Simulation summary

Q: What does ωB97M-V/SMD//B3LYP-D4 give for the Si-C hydrolysis step in acidic wet etching of low-k OSG (modeled by the SiF3-CH3 cluster) with aqueous H3O⁺ (4 additional explicit water molecules, 1 M etchant, associative pathway, not the lowest path found) (remark: this method missed its lab check; probably too high, as the hydronium must stay beside the bond)?
A: The activation free energy at 25 °C (largest rise from the reactants or any earlier minimum) is 174.9 kJ/mol.

Task: estimate the r²SCAN molecular dynamics result for the oxygen recoil atom in HfO2 (hafnium oxide) (monoclinic baddeleyite structure, axes a < b < c, β = 99°, bonded to 4 Hf, 192-atom cell at 0 K, kicked along [0.17 -1 0.28], 30° from pointing at a bonded neighbour, on a line that passes 1.1 Å from the Hf atom 1.9 Å ahead, one trajectory after a recoil of 35.7 eV).
Answer: recoil atom displacement after 315.08 fs 0.23 Å and recoil atom displacement after 468.82 fs 0.71 Å

Task: estimate the r²SCAN ΔSCF on r²SCAN+rVV10 geometries result for a surface Ga atom (bonded to 4 O, and to N of the adsorbate; 0.8 Å below the adsorbate-free surface's top heavy atom; one of 2 alike) beside intact adsorbed ZrCp(NMe2)3 on amorphous InGaZnO4 bearing 6.9 OH groups per square nanometer (at a coverage of 0.86/nm²) (remark: its lab check passed, but had no case like this; one small patch, and a learned potential made the glass; the surface is metastable, as it has a lower form; its calibration, in a metal, may not carry over; at best metastable, as a reacted form is lower).
Answer: Ga 2p3/2 BE (vs. E_vac of the adsorbate-free surface, one-point calibration to experiment) 1121.95 eV

Q: What does HSE06-D3(BJ)//r²SCAN+rVV10 give for tetrakis(dimethylamido)zirconium adsorbed on a full inhibitor layer of bis(dimethylamino)dimethylsilane (bound by SiMe2(NMe2)2 + H* → SiC4H12N* + C2H7N; 2.3 per nm²) on hydroxylated monoclinic ZrO2(-111) with 4.5 bridging OH nm⁻² (1.33 nm² periodic slab model) (remark: not checked against measurements; the reference layer relaxed to a lower form)?
A: The adsorption energy of the intact molecule, negative when bound is -0.70 eV.

Task: estimate the ωB97M-V//ωB97X-D3(BJ) result for the dipolar dissociation (DD) channel e⁻ + LaCl3(NH3) → Cl⁻ + [LaCl2(NH3)]⁺ + e⁻ (gas phase) (remark: not checked against measurements).
Answer: thermochemical onset at 0 K 7.17 eV

Q: What does optB88-vdW//rev-vdW-DF2 give for the Mo(PF2)(PF3)2* fragmentation step giving Mo(PF2)(PF3)* + PF3* on an Mo(110) slab (remark: this method puts whole depositions too far uphill)?
A: The reaction energy at infinite separation of the adsorbed species is -0.68 eV.

Task: estimate the DFT-r2SCAN result for a Zn atom (bonded to 5 O; 3.82 Å from the defect) at an O vacancy (charge +2; the missing O was bonded to 3 In and 1 Ga; nearest metals In at 2.3 Å, In at 2.3 Å, Ga at 2.5 Å, In at 2.6 Å and In at 3.4 Å) in amorphous phase of In-Ga-Zn-O with 5:1:3 cation stoichiometry (remark: not checked against measurements; a learned potential made the glass; without the cell's charged background, about 0.2 eV higher per unit of positive charge; with the core hole its sign may differ).
Answer: initial-state Zn 1s core-level shift (CLS) from the mean Zn binding energy in the defect-free film -0.05 eV and ΔEB(Zn 1s, initial state) with respect to the same site in the defect-free cell 0.08 eV

Task: estimate the RPBE//rev-vdW-DF2 result for the reaction Ru(C6H6)(chd)* → Ru(cyclo[CCHCHCHCHCH])(chd)* + H* on Ru(0001) precovered with 7.5 NH per nm² (1.59 nm² cell, chd: 1,3-cyclohexadiene) (remark: it binds differently on the clean surface).
Answer: ETS(covered) − ETS(clean), both relative to the gas phase 1.02 eV

Task: estimate the HSE06-D3//r²SCAN+rVV10 result for GeCl4 adsorbed on Si0.5Ge0.5(100)-(2×1), with one H on each dimer atom (coverage 0.82 per nm², reacted: split into GeCl3 (on Ge) and Cl (on Si), 1 Ge-Cl bond opened) (remark: not checked against measurements; one random arrangement of the alloy; other products may be lower).
Answer: reactive adsorption energy relative to the gas-phase molecule (negative = exothermic) -1.18 eV

Q: What does ωB97M-V/SMD//B3LYP-D4 with no outer waters give for [Hf(NO3)(OH)3(H2O)3](aq) (capped octahedral, singlet, ligand bound by 1 O; ligand, in any protonation state: nitrate)?
A: The HOMO level is -10.625 eV, the E(LUMO) (may correspond to a diffuse state) is 0.596 eV, the solvation energy from a continuum solvent model is -183.4 kJ/mol and the electric dipole moment (μ) is 9.92 D.

Task: estimate the ωB97X-D3(BJ) result for the gas-phase protolysis Ru(EtCp)(dmpd) + CH3OH → Ru(CH3O)(dmpd) + EtCpH (EtCpH: 1-ethylcyclopentadiene, dmpd: 2,4-dimethylpentadienyl).
Answer: 298 K reaction entropy at 1 bar 39.9 J/(mol K) and ΔZPVE from reactants to products -4.1 kJ/mol

Q: What does HSE06 ΔSCF on r²SCAN+rVV10 geometries give for an F atom (bonded to C of the surface) of reacted ClF3 (split into CH3Cl (with CH3 from the slab, with no bond to the surface), CH3F (with CH3 from the slab, with no bond to the surface) and 2 × F (on Si)) on silylated SiO2 (α-cristobalite, (101) face) with 2.4 –OSi(CH₃)₃ and 2.4 residual OH per nm² (at a coverage of 0.61/nm²) (remark: not checked against measurements; one of several forms of this termination; other products may be lower)?
A: The ΔBE(F 1s) relative to the site-averaged value for F bonded to Cl in gas-phase ClF3 is -1.56 eV.

Task: estimate the LC-ωPBE-D3(BJ)/SMD//B3LYP-D4 result for the aqueous cleavage of the Si-As bond of Si(OH)3-AsH2 (a cluster model of arsenic-doped silicon) by water (microsolvated by 3 additional waters, in pure water, associative channel) (remark: this method missed its lab check).
Answer: complexation free energy at 25 °C (reactant complex minus separated reactants) 10.7 kJ/mol, free energy of intermediate 1 (adduct) at 25 °C with respect to the separated reactants 61.5 kJ/mol, Gibbs energy at 25 °C of the second transition state, where the silicon–arsenic bond breaks, referenced to infinitely separated reactants 79.3 kJ/mol, relative Gibbs energy ΔG of INT2 (bond cleaved, incoming group bound to the central atom, 25 °C, separated reactants as zero) 67.4 kJ/mol and ΔG of the product complex vs. separated reactants (25 °C) -62.1 kJ/mol

Q: What does DFT-HSE06 give for potassium adatom on a free-standing trigonal-prismatic (2H) MoTe2 monolayer (remark: depends on the cell's size; not checked against measurements)?
A: The E_f(q = 0), μ_K = μ(bcc K) is -0.56 eV.

Q: What does B2GP-PLYP-D3(BJ)//ωB97X-D3(BJ) give for the gas-phase ion-pair formation e⁻ + ZnEt(SiMe3) → Zn(SiMe3)⁺ + C2H5⁻ + e⁻ (remark: not checked against measurements)?
A: The thermochemical onset at 0 K is 8.83 eV.

Task: estimate the LAK + Boltzmann transport with a constant mean free path result for NbRuP [#62] (at the r2SCAN equilibrium geometry, lattice constants ordered b < a < c) (remark: the same calculation in r2SCAN missed its lab check; so anisotropic that a polycrystal's value can lie far from the mean).
Answer: initial slope dρ_H/dB of the ordinary Hall resistivity for B ∥ a at 295 K (negative if electron-like) 9.05 ×10⁻¹⁰ m³/C, low-field Hall coefficient R0 for H ∥ b at T = 295 K -5.13 ×10⁻¹⁰ m³/C, ordinary Hall resistivity per unit field ρH/B at 295 K for weak B along c (negative for electron-like conduction) -7.72 ×10⁻¹⁰ m³/C and direction-averaged ordinary low-field Hall coefficient RH at 295 K (negative for electrons) -1.27 ×10⁻¹⁰ m³/C